Calculated properties

With r²SCAN+rVV10 with HSE06 band edges, we obtain for Sb2Te3(0001) (R-3m)/Sr3As4(010) (Fdd2) a valence-band edge of Sb2Te3 above that of Sr3As4 of 0.0926 eV and a conduction-band edge of Sb2Te3 above that of Sr3As4 of -0.826 eV.

Calculations on I4/m CsAgO(101) on F-43m InSb(110) with r²SCAN+rVV10 with HSE06 band edges yield a valence-band edge of CsAgO above that of InSb of -0.896 eV and a conduction-band edge of CsAgO above that of InSb of 1.62 eV.

With r²SCAN+rVV10, we obtain for BAs(110) (F-43m)/SiO2(10-10) (P3221), coincidence cell 3 a minimum atom–atom distance between film and substrate of 1.41 Å.

Calculations on I-42d ZnCN2(110) on P-3m1 CaZn2As2(10-11) with r²SCAN+rVV10 yield an ideal work of separation of 0.571 J m⁻², a minimum atom–atom distance between film and substrate of 2.08 Å and an interfacial dipole of 0.642 eV.

Calculations on Pnma SrNbO3(100) on P213 RhSi(110) with r²SCAN+rVV10 yield an ideal work of separation of 2.10 J m⁻², a minimum atom–atom distance between film and substrate of 1.73 Å and a work function of SrNbO3 minus that of RhSi of -2.79 eV.

Calculations on P63/mmc WS2(0001) on Fm-3m Xe(111) with r²SCAN+rVV10 with HSE06 band edges yield a valence-band edge of WS2 above that of Xe of 2.41 eV and a conduction-band edge of WS2 above that of Xe of -3.05 eV.

With r²SCAN with HSE06 band edges, we obtain for a HfTl/ZrO2 stack (remark: a learned potential made the glass; doubtful) a hole Schottky barrier of 4.23 eV.

With DFT-r2SCAN, we obtain for the (102) surface of Cd4OS3 [I-42m] a surface energy per unit area of 0.50 J m⁻².